Within PBE+D3(BJ), a neutral bismuth-site vacancy (site 1 of 2) in rhombohedral BiScSTe$_2$ [R3m] (30-atom supercell) is found to have a mean outward displacement of first-shell atoms from the defect site of -0.496 Å and a maximum host-atom displacement of 2.554 Å.
Within LDA, NbWSe4 [Pm] is found to have an electronic density of states near the Fermi level (within about 0.4 eV) of 0.454 states/eV per atom.
Within GGA-PBEsol, hexagonal WCr$_2$P$_3$ [P-6m2] is found to have an electronic density of states near the Fermi level (within about 0.4 eV) of 0.549 states/eV per atom.
Within PW91, P substituting for N (site 6 of 6) in InGaN2 [Cm] (1 in 18) (remark: doubtful: it includes the strain energy of another functional's geometry) is found to have a ΔE$_{sub}$ of 1.20 eV.
Within GGA-PBEsol, the (11-20) facet of trigonal GaAlNP [P3m1] (5.2 Å slab) is found to have an average nearest-neighbor distance ⟨d$_{NN}$⟩ of 1.984 Å, a slab thickness d between the centres of the outermost atoms of 4.333 Å and a minimum atomic pair distance r$_{min}$ of 1.824 Å.
Within HSE06@PBE, the (10-10) surface of w-BN [P63mc] (8.8 Å film) is found to have a valence band maximum below the vacuum level of 7.21 eV.
Within GGA-PBEsol, the (11-20) facet of trigonal HgZnS$_2$ [P3m1] (3.9 Å slab) is found to have an electron affinity (EA) of 3.86 eV.
A neutral antimony-on-phosphorus antisite defect in rhombohedral Ga$_2$PSb [R3m] (28-atom supercell) was studied in LDA, where its electronic density of states near the Fermi level (within about 0.4 eV) equals 0.049 states/eV per atom.
orthorhombic Ti$_2$SnO$_6$ [C222] was studied in GGA-PBE (remark: doubtful: the cell and its end members may not have kept one structure), where its enthalpy of mixing ΔH$_{mix}$ from the P6222 end members TiO$_2$ and SnO$_2$ equals -13.23 meV/atom.
Within PET-OMAD-S (machine-learned potential), cubic Al$_3$GaSb$_4$ [P-43m] is found to have an atomic volume of 29.0 A^3/atom.
Within GGA-PBE, the (100) surface of CdZn2Te3 [I-4m2] (11.0 Å film) (remark: doubtful: it includes the strain energy of another functional's geometry) is found to have a surface formation energy of 0.22 J/m2.
Within r²SCAN, the (010) facet of orthorhombic SnGeSi$_4$ [Imm2] (6.0 Å slab, dangling bonds saturated with H) is found to have an electron affinity (EA) of 3.09 eV.
monoclinic Al$_3$InP$_2$Sb$_2$ [Cm] was studied in PET-MAD-S 1.6 (machine-learned potential), where its enthalpy of formation equals -0.38 eV/atom.
A sheet of CrPt3Se8 was studied in GGA-PBE (remark: not the ground state), where its WF equals 5.58 eV.
Within LDA, rock-salt HfN [Fm-3m] is found to have a bulk modulus of 303 GPa. Measurements on HfN (Fm-3m) find a bulk modulus of 306 GPa (rock salt, from single-crystal elastic constants).
trigonal CdSnMoO$_6$ [P312] was studied in PET-OMat-S (machine-learned potential), where its VRH shear modulus G equals 36.69 GPa, its Young's modulus E in the Hill approximation equals 98.44 GPa, its C11 equals 219.4 GPa, its C12 equals 122.3 GPa, its C13 equals 58.72 GPa and its C33 equals 108.2 GPa.